{"formula": "HNiOCl", "sg": "R3m", "case": "(010) surface, 8.1 Å film", "xc": "HSE06", "calculated bandgap energy [eV]": 3.91}
{"formula": "SrCuNiP₂", "sg": "I4̄m2", "xc": "PBEsol", "elastic stiffness coefficient c33 [GPa]": 167.9, "elastic stiffness coefficient c44 [GPa]": 94.75, "νH": 0.220, "aggregate compressional wave velocity VP [km/s]": 5.897, "aggregate shear-wave velocity VS [km/s]": 3.533, "Debye temperature derived from elastic moduli [K]": 468.3}
{"formula": "antimony trisulfide", "sg": "P1̄", "case": "Ge-for-Sb substitution (site 3 of 4), substituted fraction x = 1/16", "xc": "LDA", "remark": "doubtful: a missing or small moment may come from starting with too little spin, or none", "calculated largest gap near EF [eV]": 1.398, "calculated E_gap (HOMO-LUMO) [eV]": 0.000, "experimental value": "undoped Sb2S3 (Pnma): band gap = 1.78 eV (298 K, direct)"}
{"formula": "ordered Sc₀.₂In₀.₈N (010)", "sg": "Cm", "case": "5.3 Å slab", "xc": "optB88-vdW", "EA [eV]": 4.12}
{"formula": "HfGe₂Si₃N₈", "sg": "R3̄m", "case": "neutral native N interstitial, supercell of 28 atoms", "xc": "EV93", "total spin magnetic moment of the cell [μB]": 1, "maximum site-projected spin moment [μB]": 0.360}
{"formula": "TaW₃Mo₈ (001)", "sg": "Immm", "case": "9.4 Å slab", "xc": "r2SCAN", "work function Φ [eV]": 3.96}
{"formula": "VMoF₆ (101̄0)", "sg": "R3̄", "case": "7.4 Å slab", "xc": "PBEsol", "maximum site-projected spin moment [μB]": 1.936}
{"formula": "BaSrGe₃ (001)", "sg": "Cmcm", "case": "6.3 Å slab", "xc": "PET-OMAD-S (machine-learned potential)", "specific surface energy [J m⁻²]": 0.57}
{"formula": "MgTiTa2O8", "sg": "C2", "case": "neutral Ta vacancy (6-fold site), 24-atom cell, from the pure elements", "xc": "PBEsol", "E_f [eV]": 16.23}
{"formula": "CrTi₂ZrN₄", "sg": "R3m", "case": "P-for-N substitution (next to 3 Cr and 3 Ti), substituted fraction x = 1/16", "xc": "PBEsol", "substitutional energy [eV]": 2.74}
{"formula": "tellurium trioxide", "sg": "C2/m", "case": "freestanding sheet, 1L", "xc": "rVV10", "harmonic mean of the directional hole effective masses [m_0]": 5.621}
{"formula": "CoNi7Si2Ge2", "sg": "Pm", "case": "Al substituting for Si (next to 10 Ni), 1 in 4", "xc": "PBEsol", "DOS near EF (about ±0.4 eV) [states/eV per atom]": 0.494}
{"formula": "radium telluride", "sg": "Fm3̄m", "xc": "HSEsol+SOC", "bulk modulus B [GPa]": 31}
{"formula": "ZrSn₂S₄Se₂", "sg": "C2/m", "case": "freestanding sheet, N = 2 layers", "xc": "r2SCAN+rVV10", "harmonic mean of the directional hole effective masses [m_0]": 0.479}
{"formula": "VHf₂NbC₄ (010)", "sg": "C2/m", "case": "7.9 Å slab", "xc": "HSE06", "work function Φ [eV]": 3.53}
{"formula": "strontium pyrotantalate", "sg": "Cmcm", "xc": "HSE06", "calculated largest gap near EF [eV]": 4.462, "calculated E_gap (HOMO-LUMO) [eV]": 4.462, "experimental value": "band gap = 4.6 eV (powder)"}